Simulation summary

1. Ge₄As₇N (space group R3, #146), on the lattice of Si4As7N: PBEsol lowest optical phonon frequency at Γ (imaginary shown as negative) 46.60 cm^-1
2. Ag-Cu compound Ag₃Cu (space group Pm3̄m, #221): r2SCAN+D3(BJ) volume per atom 15.5 A^3/atom